Task: estimate the r2SCAN meta-GGA result for Ba(PF6)F(010) in P-1, triclinic (terminated by F over F and Ba).
Answer: theoretical surface band gap 7.10 eV

Task: estimate the r2SCAN meta-GGA result for Ti2NbC2 in C2/c, monoclinic.
Answer: Ti–C nearest-neighbor distance 2.11 Å and Nb–C nearest-neighbor distance 2.12 Å

Task: estimate the r2SCAN meta-GGA result for Ga8BiAs7(110) in F-43m, cubic (terminated by Ga over Ga2As4 and, on the other side, terminated by Ga4BiAs3 over Ga).
Answer: surface energy γ̄ (mean of top and bottom surfaces) 0.60 J/m² and isotropic part of the mean tensile surface stress 0.7 N/m

Q: What does r2SCAN+U give for perovskite YCrO3(001) (terminated by O over 2 O and Y)?
A: The energy of the lowest unoccupied surface state below the CBM is 0.84 eV and the mean in-plane tensile surface stress is 3.9 N/m.

Task: estimate the r2SCAN+rVV10 result for TlHgF6 in P-1.
Answer: magnitude of ms(Hg) with SOC 0.33 μB

Task: estimate the HSE06 hybrid DFT result for BiGaAl2O6(001) in C2/c, monoclinic (terminated by O over O and Al, from the bulk band edges).
Answer: electron affinity 3.13 eV

Task: estimate the r2SCAN meta-GGA result for the (010) surface of BaTi2O5 in Pnma (ending in BaTi2O5 over BaTi2O5).
Answer: outward relaxation of surface Ba atoms relative to the slab center -0.01 Å and outward relaxation of surface Ti atoms relative to the slab center -0.16 Å

Q: What does r2SCAN+rVV10 give for Mg3Se2S(010) in Cc, monoclinic (terminated by Mg2SeS over Mg2SeS, from the bulk band edges)?
A: The ionization potential (IP) is 6.60 eV.